Simulation summary

F at the Al Σ3 (112)[1-10] symmetric tilt GB (fcc), solute concentration at the boundary of 1 atom/0.78 nm² | PBEsol (remark: the same calculation in r2SCAN missed its lab check) | segregation energy from its most stable form, off the lattice sites beside an empty Al site, in bulk Al (negative if bound) (most stable site) -0.45 eV